Simulation summary

## Cu2TiTe3, iodine substituting for tellurium (next to 3 Cu and 2 Ti) in a sheet, 8.33% I-doped
r²SCAN+SOC results
remark: doubtful
vacuum work function: 4.19 eV

## Fe5PtPd3Ni (P4mm), (110) surface, 5.6 Å film
DFT (PBEsol) results
surface energy γ: 2.28 J/m2

## CaAuAs (P6_3mc, hexagonal), (11-20) surface plane, thickness t = 11.0 Å
DFT-LDA results
E_vac − E_CBM: 3.82 eV

## Fe7Rh (Im-3m)
PBEsol+DMFT results
maximum long-time d-shell magnetic moment in the paramagnetic phase: 2.295 μ_B
instantaneous d-shell moment (maximum over sites): 2.617 μ_B